r2SCAN+rVV10 gives the reaction O-TaCl4* + BH3 → O-TaHCl3* + BH2Cl (ligand swap with a co-reactant; following O-H* + TaCl5 → O-TaCl4* + HCl; the grafted Ta is bonded to one O and one OH of the surface) on α-cristobalite SiO2(101) with 4.9 single silanols per nm² (1.63 nm² cell) (remark: the saddle may be that of another motion) a Bader net atomic charge on the reacting Ta atom, transition state of 2.58 e, a Bader net atomic charge on the reacting Cl atom, transition state of -0.72 e, a Bader net atomic charge on the reacting B atom, transition state of 1.99 e and a Bader net atomic charge on the reacting H atom, transition state of -0.38 e.